hybrid DFT (HSE06) gives a neutral P self-interstitial (P<sub>i</sub>) in Ti<sub>4</sub>P<sub>3</sub> in I-43d (supercell size: 28 atoms, chemical potential limit: P-rich) (remark: doubtful: it includes the strain energy of another functional's geometry) a ΔE<sub>f</sub> of 3.87 eV.
r2SCAN+SOC predicts that a neutral Ca antisite on the Zr site (Ca<sub>Zr</sub>) in CaZrIr<sub>2</sub> in P4/mmm (pure-element reservoirs, 32-atom supercell) has a ΔE<sub>f</sub> of 2.31 eV.
SevenNet-l3i5 (machine-learned potential) predicts that a neutral Co-on-Pt antisite (site 2 of 5) in MoCoPt14 in P4/mmm (32-atom cell, from the pure elements) has a ΔE<sub>f</sub> of -0.09 eV.
PET-OMAD-S (machine-learned potential) predicts that a neutral Cl vacancy (4-fold site) in Sc4BBrCl4 in C2/m (30-atom cell, from the pure elements) has a ΔE<sub>f</sub> of 4.11 eV.